First-principles data

When hexagonal Ba₃WC₃ in P6₃, #173 is calculated with hybrid DFT (HSE06), the calculated direct gap E_g^dir is 0.57 eV.
We ran hybrid DFT (HSE06) on tetragonal MgMnSe₂ in P-4m2, #115 and found that its calculated direct gap E_g^dir is 3.46 eV and its calculated band gap including spin-orbit coupling is 3.40 eV.
When monoclinic ordered Hg₀.₅Cd₀.₅As₂ in Pc, #7 is calculated with hybrid DFT (HSE06), the calculated direct gap E_g^dir is 1.27 eV.
We ran hybrid DFT (HSE06) on monoclinic Ba₂AuP in P2₁/m, #11 and found that its calculated direct gap E_g^dir is 1.08 eV.
We ran hybrid DFT (HSE06) on monoclinic SiO(O₂) in C2/c, #15 and found that its calculated direct gap E_g^dir is 6.31 eV.
When InSb3Te6 in P21/m is calculated with hybrid DFT (HSE06), the calculated direct gap E_g^dir is 0.66 eV.
We ran DFT (r2SCAN) on AcSbO3 in R3c and found that its calculated direct gap E_g^dir is 4.04 eV and its calculated band gap including spin-orbit coupling is 3.74 eV.
We ran hybrid DFT (HSE06) on Cu2Ge2Te3 in R-3m and found that its calculated direct gap E_g^dir is 1.16 eV.
When hexagonal Ba₃SnO in P6₃/mmc, #194 is calculated with HSEsol, the calculated direct gap E_g^dir is 0.47 eV, the calculated band gap including spin-orbit coupling is 0.29 eV, the density is 5.72 g/cm^3 and the energy above the convex hull of competing phases is 29 meV atom⁻¹.
We ran hybrid DFT (HSE06) on TlNbO3 in P4mm and found that its calculated direct gap E_g^dir is 3.48 eV.
When hexagonal AlNbO₃ in P-6m2, #187 is calculated with hybrid DFT (HSE06), the calculated direct gap E_g^dir is 2.49 eV.
We ran hybrid DFT (HSE06) on triclinic ordered Hf₀.₅Ti₀.₅O₂ in P-1, #2 and found that its calculated direct gap E_g^dir is 5.06 eV and its calculated band gap including spin-orbit coupling is 4.93 eV. In experiments on Hf0.5Ti0.5O2 (orthorhombic, Pbcn), the optical gap is 3.42 eV (nanostructure, nanocrystalline sputtered film, allowed indirect transition, optical transmission).